DFT results

compound, system, method, remark, forward energy barrier [eV], reverse reaction barrier [eV], reaction energy (negative = exothermic) [eV]
"near-interface Ge dangling bond backed by three Ge, HfO2 on Ge(001)", "0.7 Å into the Ge from interface 2, the lower (001) face of Ge against HfO2, total charge 0, reaction: Ge-H + H2O → Ge-OH + H2", r2SCAN+rVV10, one path at one site in one model; may include a change elsewhere in the stack; not checked against measurements, 1.38, 1.64, -0.26